Computed values

1. RhBO$_3$ (No. 176): r2SCAN phononic thermal conductivity κ$_{ph}$ parallel to the crystallographic a axis at 300 K from the BTE at the r2SCAN level 47.66 W/(m K), lattice contribution to the thermal conductivity along b at 300 K (Boltzmann transport, r2SCAN meta-GGA) 47.66 W/(m K), c-axis lattice thermal conductivity at 300 K from the Boltzmann transport equation with r2SCAN 85.95 W/(m K), phonon mean free path at which the normalized cumulative κ$_L$ reaches 0.5 (BTE with r2SCAN, T = 300 K) 121.5 nm, lattice contribution to the thermal conductivity at 300 K (directional average, single isotope per element, r2SCAN + BTE) 60.84 W/(m K), fractional four-phonon contribution to the inverse lifetime of heat-carrying phonons at 300 K from Boltzmann transport theory at the r2SCAN level 10.0 %
2. MoO$_2$H (No. 31), temperature: 300: r²SCAN+U four-phonon contribution to the total scattering rate of heat-carrying phonons at 300 K (BTE, r2SCAN+U) 5.0 %, phonon mean free path at 50% cumulative lattice thermal conductivity at 300 K (BTE, r2SCAN+U) 81.9 nm
3. AgCdAuGeTe4 (I-4): r2SCAN E$_f$ -0.2 eV per atom
4. palladium disulfide (No. 15), temperature: 600, bands: hse06, carriers: electrons, doping: 19: strained cells' levels (r²SCAN, without spin-orbit coupling) CBM deformation potential E$_{def}$ 1.8 eV
5. Mo$_4$La$_5$O$_{16}$ (No. 1): r²SCAN+U theoretical density 6.64 g/cm³, energy relative to competing phases 19 meV/atom
6. VCa$_2$O$_4$ (No. 14): r²SCAN+U calculated lowest direct bandgap 0.98 eV
7. ZnSb$_2$(103) surface (No. 92): r2SCAN (remark: perhaps lowered by a distortion) specific surface energy 0.4 J m⁻²
8. Cu$_{20}$Ge$_3$Si$_3$(11$\bar{2}$0) surface (No. 160): r2SCAN specific surface energy 1.1 J m⁻²
9. potassium cuprate(III) (No. 127), temperature: 300: r²SCAN+U largest eigenvalue of κ$_{lat}$ (r2SCAN+U, phonon BTE, T = 300 K) 31.13 W/(m K), orientation-averaged κ$_{ph}$ at 300 K with all elements monoisotopic (Boltzmann transport, r2SCAN with a Hubbard U correction) 12.65 W/(m K), four-phonon contribution to the total scattering rate of heat-carrying phonons at 300 K (BTE, r2SCAN+U) 19.1 %, phonon mean free path at 50% cumulative lattice thermal conductivity at 300 K (BTE, r2SCAN+U) 12.9 nm, κ$_L$ along a at 300 K (BTE, r2SCAN+U) 3.13 W/(m K), r2SCAN+U phonon thermal conductivity in the b direction at 300 K from the Boltzmann transport equation 3.13 W/(m K)
10. BeTaB (No. 109): r2SCAN net magnetic moment μ 0.0 μB per atom
11. HgMgCa$_4$As$_4$ (No. 4): r2SCAN net magnetic moment μ 0.0 μB per atom
12. AlAgSi$_2$As$_4$ (No. 82): r²SCANh calculated band gap 1.6 eV
13. YB (No. 166): r2SCAN relative spread of the superconducting gap over the Fermi surface (r2SCAN, with any SOC correction) 88 %, London magnetic penetration depth of the defect-free crystal (r2SCAN plus any SOC correction) 61 nm, intrinsic coherence length ξ$_0$ (r²SCAN, SOC-corrected where applicable) 68 nm, product λ⟨ω²⟩ of EPC constant and mean square phonon frequency in r2SCAN, with any SOC correction 552 meV², logarithmic average phonon frequency ω$_{log}$ in r2SCAN, including any spin-orbit correction 19.8 meV
14. ZnSnN2 (P-4m2): HSE06 calculated band gap 1.1 eV
15. Mo$_4$N$_2$H(0001) surface (No. 160): PBEsol specific surface energy 2.6 J m⁻²
16. copper titanate (No. 12): r²SCAN+U mean atomic volume 12 Å^3/atom